the gas-phase dissociative electron attachment e⁻ + GaMeCl2 → GaMeCl + Cl⁻ by CCSD(T)//ωB97X-D3(BJ) (remark: not checked against measurements) => thermochemical threshold Eth(0 K) 0.89 eV
gaseous V(SH)3, name: tris(sulfanyl)vanadium by ωB97M-V without VV10//ωB97X-D3(BJ) (remark: not checked against measurements) => mean static electronic polarisability 15.9 Å³
uncovered (110) face of tungsten, C atom (in C6H15NSi; bonded to 2 H and C, and to 2 W of the surface) of reacted SiH3(NiPr2) (split into C6H16NSi (on W) and H (on W)), areal coverage of 0.88 per square nanometer by RPBE ΔSCF on r2SCAN+rVV10 geometries (remark: its lab check passed, but had no case like this; other products may be lower) => carbon 1s electron binding energy below the Fermi level after calibration against a single experimental peak 284.01 eV
amorphous Al2O3 surface with 7.2 OH nm⁻², etch step *Al + *OH + HCl(g) + H2O(g) → *Al-Cl + H2O(g) + H2O(g) (HCl turning OH into H2O, with H2O as the proton's relay), 1.11 nm² surface cell by HSE06-D3(BJ)//r2SCAN+rVV10 (remark: not checked against measurements; a barrierless path may exist; a higher saddle may lie on the way; one patch of a glass that a learned potential made; other bonds change too; the saddle covers only a later part of the step; the saddle may be that of another motion; the surface is metastable, as it has a lower form) => forward barrier measured from an intermediate 0.12 eV, transition-state energy relative to the separated reactants -1.39 eV, overall barrier height with desorption, max(Ej − Ei) for state j after state i 1.12 eV
Al interstitial in a-SnO2, EF = E_CBM − Eg/2 by HSE06 on r2SCAN geometries (remark: not checked against measurements; a learned potential made the glass) => thermodynamically stable charge state 3 e
a-InGaZnO4 obtained at a quenching rate of 270 K ps⁻¹, O atom (bonded to 2 In and 2 Zn; 3.28 Å from the defect) at interstitial H (charge +1; as a hydroxyl; nearest metals Ga at 2.4 Å, Zn at 2.5 Å, Zn at 2.6 Å, In at 2.9 Å and Zn at 2.9 Å) by HSE06 on r2SCAN geometries (remark: such values missed their lab check; a learned potential made the glass; includes a lasting rearrangement of the glass) => C_Q (e²qQ/h) of ¹⁷O -1.57 MHz
HfO2(-111) (monoclinic, clean surface), O atom (in HO2; bonded to O, and to 2 Hf of the surface) of reacted H2O2 (split into HO2 (on Hf) and H (on O)), areal coverage of 0.76 per square nanometer by PBEsol ΔSCF on r2SCAN+rVV10 geometries (remark: not checked against measurements; other products may be lower; less sure, as electrons probably drifted into a level that the hole pulls down) => ΔEB(O 1s) relative to gas-phase H2O2 (O bonded to H and O) -3.52 eV
antiparallel bilayer of CdI2-type ZnCl2 on H-MoTe2 in AbA CbA stacking, site order bottom to top, uppercase = anion, coherently strained layers by HSE06 on r2SCAN+rVV10 geometries (remark: not checked against measurements) => calculated VBM–CBM gap 1.53 eV
hexagonal La2O3 [P-3m1], N on O's site next to a vacancy of O, charge +1, on the O site with 4 La at 2.37 to 2.45 Å and the O site with 6 La at 2.73 Å, atom: O with 6 La at 2.49 to 2.82 Å, 5.0 Å from the defect by DFT-r2SCAN => net Bader charge on O in the ground state -1.42 e
breaking of the Si-N bond by OH⁻(aq) in SiN_x modeled as the cluster Si(OH)3-NH2, 1 further explicit water, etchant at 1 mol/L, associative path by ωB97M-V/SMD//B3LYP-D4 (remark: this method missed its lab check; with so few waters the separated reactants lie too high, so the etchant seems too reactive) => electronic energy of the reactant complex relative to the isolated reactants -76.8 kJ/mol, ΔEel(separated reactants → TS1, Si–O formation + H transfer) -29.6 kJ/mol, Eel(INT1, adduct) − Eel(separated reactants) -67.0 kJ/mol, ΔE(TS2, H transfer) relative to separated reactants -46.1 kJ/mol, ΔE_elec of INT2 (adduct) vs. separated reactants -76.6 kJ/mol, third-step (H transfer) transition-state electronic energy relative to the reactants at infinite separation -69.8 kJ/mol
amorphous SiO2 with 4.1 OH per nm², reaction O-H* + SiMe(OMe)3 → O-SiMe(OMe)2* + MeOH (first ligand exchange), 1.45 nm² cell by r2SCAN+rVV10 (remark: one patch of a glass that a learned potential made) => ΔZPE‡ relative to the adsorbed pre-reaction complex -0.05 eV, zero-point energy correction to the transition-state energy relative to the separated reactants -0.02 eV, change in zero-point energy upon adsorption, before any reaction 0.03 eV, ΔZPE (separated reactants → separated products) -0.01 eV
Cl on O's site in amorphous In-Ga-Zn oxide (In:Ga:Zn = 10:1:1), at an O site originally bonded to Zn at 1.97 Å, In at 2.13 Å, Ga at 2.15 Å, In at 2.21 Å by HISS (remark: a learned potential made the glass; not checked against measurements; one site in one model) => O vacancy filling energy relative to ½Cl2 (q = +2 empty, q = +1 filled, EF at the CBM, negative if exothermic) -2.04 eV
β-trisilicon tetranitride, Ti atom occupying a Si lattice site (Ti_Si), charge -2, spin 1, about Cs symmetry, nucleus: Si with 4 N at 1.67 to 1.76 Å, 3.32 Å from the atom with the most spin, mean of 2 alike by DFT-HSE06 => Voronoi spin population of the atom 0.006 electrons, integrated s spin density inside the atomic PAW sphere 0.003 electrons, PAW-sphere p spin population of the atom 0.002 electrons, atomic d spin population ρd (PAW sphere) 0.001 electrons
dissociation step *CHCHCHCCO → *CHCHCH + *CCO on the (111) facet of Cu by r2SCAN+rVV10//rev-vdW-DF2 (remark: the same calculation in rev-vdW-DF2 missed its lab check) => transition-state energy relative to the adsorbed reactant 0.78 eV
bare Ru(0001), full inhibitor layer of 2,2,6,6-tetramethyl-3,5-heptanedione (enol) (bound by Hthd → C11H19O2* + ½ H2), 1.57 nm² cell, 1.9 molecules per nm² by RPBE//r2SCAN+rVV10 (remark: r2SCAN+rVV10 missed its lab check on layers' densities and losses) => average reaction energy per molecule 1.94 eV, reaction energy of re-inserting the least stable molecule into the layer 3.20 eV
SiO2 on Si(001), O atom (bonded to 2 Si at 1.62 to 1.65 Å with an angle of 137°; 2.2 Å from the defect's centre; 1.9 Å into the amorphous SiO2 from the interface) at a Si dangling bond (backed by three O) with added Cl (charge 0; 2.9 Å into the amorphous SiO2 from the interface) in a stack by HSE06 ΔSCF (remark: atoms' shifts narrowly missed their lab check; one small model of the interface) => oxygen 1s binding energy minus its average over the interior of the amorphous SiO2 lacking the defect -0.33 eV